Computed values

Compound; Space group; Case; Method; Remark; Result
Ag2CaGeCl6; R3; -; revTPSS; -; CBM effective mass 1.34 m_e
ScZn2; P6/mmm; -3% biaxial strain in the (0001) plane; DFT (r2SCAN); -; "DOS within ~0.2 eV of E_F 0.547 states/eV per atom; average Fermi velocity 5.437 10⁵ m/s; elastic strain energy 21.64 meV per atom; mean biaxial stress (tension positive) -7.161 GPa"
InGaAl2N4; R-3m; -3% uniaxial strain along [0001]; DFT (PBEsol); -; computed energy gap 2.1 eV
wurtzite-derived BeSiN₂; -; +1.6% equibiaxial strain in (001); DFT (PBEsol); -; "elastic strain energy 7.428 meV per atom; mean biaxial stress (tension positive) 8.645 GPa"
LaAuGa₆; P4/mmm; +2% biaxial strain in (100), no Poisson relaxation; PET-OMat-S (machine-learned potential); -; min. optical phonon freq. at Γ (imag. as negative) 47.63 cm-1
Li2CdSnBr6; R3; -0.75% biaxial strain in the (10-10) plane; EV93; -; computed smallest direct gap 2.936 eV
Mg₃ZrRh₄; P4/mmm; -; DFT (r2SCAN); -; "phonon-limited basal-plane resistivity at 300 K 6.466 μΩ-cm; c-axis electron-phonon resistivity at 300 K 6.198 μΩ-cm; λ_ep 0.142; electron mean free path at 300 K 21.50 nm"
LaRuC₂; Amm2; -; PBEsol+DMFT; -; computed energy gap 0.0 eV
ZrVAs₂; P6₃mc; -; AM05; "not the ground state; doubtful: it includes the strain energy of another functional's geometry"; formation energy per atom -0.7 eV per atom
GeSn10C; P3m1; -; r²SCAN+SOC; -; average volume per atom 31 A^3/atom
A15 V₃Al; -; -; optB86b-vdW; -; average volume per atom 14 A^3/atom
BaRuPb2O6; R-3; on the lattice of CaRuPb2O6; HISS; -; computed energy gap 0.0 eV
Cs₄Zn₄As₃P; Imm2; -; hybrid DFT (HSE06); -; average volume per atom 31 A^3/atom
KAgF₂; P6₃/mmc; +3% equibiaxial strain in (112̄0); DFT (r2SCAN); -; ε_zz (z normal to the (112̄0) plane) -3.925 %
Ba₂CuS₃; Immm; -; DFT (r2SCAN); without LO-TO splitting; ω_max(Γ) 293 cm-1
BeCdSn2Bi4; I-4; -; DFT (r2SCAN); -; min. optical phonon freq. at Γ (imag. as negative) 31.06 cm-1